First-principles data

With r²SCAN, we obtain for cubic Ta [#229] (sheared along [11-1] on (112), cell otherwise free to relax) (remark: this method missed its lab check; the functionals may not fail in the same way) an ideal shear strength (first peak of the true stress) of 4.74 GPa and a ratio of the ideal strength to the shear modulus of 0.084.
With RPBE, we obtain for Si [Fd-3m] (in shear on (111) along [11-2], other stresses relaxed) (remark: the same calculation in r2SCAN missed its lab check) an ideal shear strength (first peak of the true stress) of 7.80 GPa.
With GGA-PBEsol, we obtain for rhombohedral LiTaO3 [#161] (LiNbO3-type crystal, [-1100] shear loading on (0001), cell otherwise free to relax) (remark: the same calculation in r2SCAN missed its lab check; the functionals may not fail in the same way; in r2SCAN an instability sets in before the peak) an ideal shear strength (first peak of the true stress) of 12.9 GPa.
With r²SCAN, we obtain for an ordered alloy formed by replacing 1 out of every 8 N atoms with As in AlN [#186] (hexagonal wurtzite, P3m1-symmetric Al8N7As cell with no net charge, shear deformation in the (10-10)[-12-10] system, otherwise stress-free) (remark: not checked against measurements; earlier instabilities weren't tested) an ideal shear strength (first peak of the true stress) of 13.2 GPa, an engineering shear strain at the peak stress of 24.5 % and a change in the ideal shear strength from the pure host's of -33.9 %.